DFT results

Task: estimate the GGA-PBEsol result for CoZn in P-6m2 (+2.25% biaxial strain in the (0001) plane).
Answer: lowest Γ-point phonon frequency excluding acoustic modes (imaginary reported as negative) 138.7 cm⁻¹

Task: estimate the GGA-PBEsol result for O3-type sodium chromite (uniaxial [1-100] strain of -2%) (remark: not the ground state).
Answer: lowest Γ-point phonon frequency excluding acoustic modes (imaginary reported as negative) 186.0 cm⁻¹

Q: What does MACE-MPA-0 (machine-learned potential) give for Ba2TaZrO6 in P4/mmm, #123?
A: The lowest Γ-point phonon frequency excluding acoustic modes (imaginary reported as negative) is 76.78 cm⁻¹.

Task: estimate the GGA-PBEsol result for ScAlN2 in P4/mmm, #123 (remark: doubtful).
Answer: lowest Γ-point phonon frequency excluding acoustic modes (imaginary reported as negative) 206.4 cm⁻¹

Q: What does GGA-PBEsol give for GaAlP2 in P3m1, #156 (P = 1 GPa)?
A: The lowest Γ-point phonon frequency excluding acoustic modes (imaginary reported as negative) is 85.01 cm⁻¹ and the mean clamped-ion dielectric constant is 9.430.

Task: estimate the PET-MAD-S 1.6 (machine-learned potential) result for InGaP2 in P-4m2, #115 (cell parameters taken from InGaAs2).
Answer: lowest Γ-point phonon frequency excluding acoustic modes (imaginary reported as negative) 90.29 cm⁻¹

Task: estimate the MACE-MPA-0+D3(BJ) (machine-learned potential) result for Cu2InAlO4 in P-3m1, #164 (+3.6% [1-100] uniaxial strain, lateral dimensions fixed).
Answer: lowest Γ-point phonon frequency excluding acoustic modes (imaginary reported as negative) 48.56 cm⁻¹

Q: What does DFT-LDA give for 2H beta-gallium selenide?
A: The lowest Γ-point phonon frequency excluding acoustic modes (imaginary reported as negative) is 11.84 cm⁻¹.